Task: estimate the PBE+D3(BJ) result for Ga3In3S2Se4 (Cm).
Answer: hole effective mass m_h* harmonically averaged over directions 0.194 mₑ

Task: estimate the DFT (PBEsol) result for neutral Nb_Hf in Nb2HfCN2 (P-3m1) (supercell size: 24 atoms, reference: pure elements).
Answer: E_form 1.5 eV

Q: What does DFT (PBEsol) give for the (010) surface of Mg2Zn2STe3 (Cm) (6.4 Å film)?
A: The surface energy σ is 0.3 J/m^2.

Task: estimate the DFT (PBE) result for a (0 0 1) slab of NaCl-type SnAs (17.2 Å slab) (remark: doubtful).
Answer: near-Fermi-level density of states (DOS, window half-width ≈ 0.2 eV) 0.493 states/eV per atom

Q: What does DFT (PBEsol) give for the (001) surface of KNa2SbS4 (I-42m) (3.9 Å film)?
A: The conduction band minimum below the vacuum level is 3.8 eV.

Task: estimate the DFT (PBE) result for neutral V_O in α-cristobalite SiO2 (24-atom supercell).
Answer: theoretical largest energy gap near the Fermi level 5.538 eV and theoretical gap between the highest occupied and lowest unoccupied levels 5.538 eV
Experimentally, undoped SiO2 (phase not stated) has a band gap of 8.8 eV.

Task: estimate the DFT (PBEsol) result for a (001) film of HfSi2 (approx. thickness 9 Å, Ti instead of the outermost Hf).
Answer: mean distance to the closest neighbouring atom 2.494 Å, z_max − z_min of the atomic positions 7.528 Å and substituent–host nearest-neighbor distance in the film 2.531 Å

Task: estimate the DFT (r2SCAN) result for Ag2Cd2AsPO8 (Amm2) (remark: doubtful: it includes the strain energy of another functional's geometry).
Answer: formation enthalpy -1.5 eV/atom

Q: What does DFT (r2SCAN) give for Hg_Ag (9-fold site) in In6Ag4Rb (P-6m2) (doped with 8.33% mercury)?
A: The lattice parameter a is 8.194 Å, the cell length c is 4.649 Å, the doped-site bond distance d_avg, averaged over the 9 nearest neighbours is 3.028 Å and the relative change in volume per atom is 1.165 %.

Q: What does DFT (r2SCAN) give for a (11-20) slab of RuWAl (P3m1) (5.7 Å slab)?
A: The near-Fermi-level density of states (DOS, window half-width ≈ 0.2 eV) is 0.740 states/eV per atom.

Q: What does PBE+D3(BJ)-ATM give for Te substituting for As in SrAuAs (Cmcm) (under +3% of biaxial strain in the (10-10) plane (on the ordered crystal's own axes), 1 in 8) (remark: doubtful: it includes the strain energy of another functional's geometry)?
A: The ΔE_sub is 0.1 eV.

Task: estimate the MACE-MPA-0+D3(BJ) (machine-learned potential) result for neutral V_Mg in ZnMgO2 (Pmc2_1) (supercell size: 32 atoms, reference: pure elements).
Answer: E_form 7.2 eV

Task: estimate the PBEsol+D3(BJ) result for ZnCdCl4 (C2/m) (remark: doubtful).
Answer: hole effective mass m_h* harmonically averaged over directions 1.686 mₑ

Q: What does DFT (PBE) give for the (11-20) surface of GaAlN2 (R-3m) (5.9 Å film)?
A: The surface energy σ is 2.1 J/m^2.

Q: What does DFT (PBEsol) give for SnGeSeTe (R3m)?
A: The lowest optical phonon frequency at Γ (imaginary shown as negative) is 71.31 cm-1.

Q: What does rev-vdW-DF2 give for a sheet of MoWTe4 (Pmma) (1 ML)?
A: The hole effective mass m_h* harmonically averaged over directions is 0.547 mₑ.